Formula & Symmetry & Case & Functional & Result \\
\hline
RbCaH3 & Pm-3m & +0.8% biaxial strain in the (001) plane & HSE & theoretical lowest direct band-gap energy E$_{dir}$ 4.477 eV; strain energy 0.336 meV/atom; mean in-plane normal stress in the tension-positive convention 0.457 GPa \\
InGaCrAlO$_6$ & R3, No. 146 & ↑↑ spin arrangement & HISS & theoretical energy gap 5.26 eV \\